KBiSn2O6 in R3 / DFT-HSE06 / compression modulus: 132 GPa
Al$_{4}$CuNb$_{5}$ in P4/mmm, biaxial ε$_{∥}$ = -0.8%, (110) plane / PET-OMat-S (machine-learned potential) / volume per atom: 17 Å³/atom
Al$_{3}$As$_{2}$B$_{4}$P$_{5}$ in Imm2, biaxial ε$_{∥}$ = -0.75%, (010) plane / rMS-RPBEl / volume per atom: 16 Å³/atom
Zr2GaB in R-3m, +1% biaxial strain in the (11-20) plane, other dimensions held / DFT-r2SCAN / mean distance to the closest neighbouring atom: 2.534 Å / shortest Zr nearest-neighbour distance: 2.412 Å / longest Zr–neighbour distance in the first coordination sphere: 2.425 Å
Ta2NbW5 in Cmmm / PET-MAD-S 1.6 (machine-learned potential) / formation energy from the elements: -0.1 eV atom⁻¹
dialuminum tritelluride (Al$_{2}$Te$_{3}$) in I4$_{1}$md / DFT-r2SCAN / directionally averaged hole effective mass (harmonic mean): 0.454 mₑ / G$_{H}$: 13.12 GPa / Young's modulus E in the Hill approximation: 32.49 GPa / single-crystal elastic constant C11: 54.15 GPa / single-crystal elastic constant C12: 10.92 GPa
AsCuSe$_{4}$ in C2/m, sheared by +3.6% between the [100] and [010] axes / PBEsol+DMFT / largest long-lived d-shell local moment in the paramagnetic state: 0.013 Bohr magnetons / maximum instantaneous local moment of a d shell: 0.472 Bohr magnetons / quasiparticle mass enhancement 1/Z: 1.004
Ir$_{2}$Ta$_{3}$ in P4/mmm / DFT-HSE06 / mean density of states in a window of roughly ±0.2 eV centred on E$_{F}$: 0.625 states/eV per atom
CoCuIrTi in F-43m / DFT-r2SCAN (remark: doubtful) / mean density of states in a window of roughly ±0.2 eV centred on E$_{F}$: 1.121 states/eV per atom / average v$_{F}$: 2.429 10⁵ m/s / spin polarization near E$_{F}$: -11.14 % / maximum atom-resolved spin moment: 1.893 Bohr magnetons
HgZnSe2 in P63mc / Stillinger-Weber (force field) / G$_{H}$: 22.44 GPa / Young's modulus E in the Hill approximation: 59.75 GPa / single-crystal elastic constant C11: 100.2 GPa / single-crystal elastic constant C12: 47.42 GPa / single-crystal elastic constant C13: 38.57 GPa / single-crystal elastic constant C33: 84.48 GPa
C8H12S4 in P-1, at 1.5 GPa / DFT (LDA) / directionally averaged hole effective mass (harmonic mean): 1.957 mₑ
B4NP2Sb in Pmm2 / DFT-r2SCAN / theoretical density: 4.320 g/cm^3 / mean distance to the closest neighbouring atom: 1.916 Å / lattice parameter a: 3.188 Å / lattice parameter b: 3.200 Å / c lattice constant: 9.078 Å / mean first-shell distance ⟨R⟩ for the B site: 1.938 Å